{"formula": "ZnSnO₃(100)", "sg": "C2/m", "case": "6.3 Å film", "xc": "DFT-PBE", "electron affinity [eV]": 5.57}
{"formula": "ordered InP₀.₅As₀.₅(112̄0)", "sg": "R3m", "case": "10.7 Å film", "xc": "PBEsol+D3", "valence band maximum below the vacuum level [eV]": 5.04}
{"formula": "Mo4SSe7", "sg": "P3m1", "xc": "r2SCAN+rVV10", "computed width of the largest electronic gap close to EF [eV]": 0.679, "computed ε(lowest unoccupied) − ε(highest occupied) [eV]": 0.679}
{"formula": "ordered Cd₀.₄Zn₀.₆S(112̄0)", "sg": "R3m", "case": "4.0 Å film", "xc": "rev-vdW-DF2", "valence band maximum below the vacuum level [eV]": 6.29}